Computed values

Compound & Space group & Case & Functional & Remark & Result \\
\hline
1T-platinum diselenide & P$\bar{3}$m1 & P$_\text{Se}$, P doping level: 8.33% & rev-vdW-DF2 & doubtful: the average over energy may be far from the value at the Fermi level itself, and can even change the other way & density of states within about 0.4 eV of the Fermi level 0.238 states/eV per atom \\
Sr2CuO2I2 & I4/mmm & sheet, 1 layer & PBE+D3(BJ) & - & cleavage energy 0.32 J/m² \\
tetragonal silicon disulfide(110) surface & I$\bar{4}$2d & film thickness 9.7 Å & PBE & - & electron affinity 4.28 eV \\
InAlGa2P4 & Cm & (010) surface, 4.0 Å film & HSE06@PBE & - & ionization potential 6.24 eV \\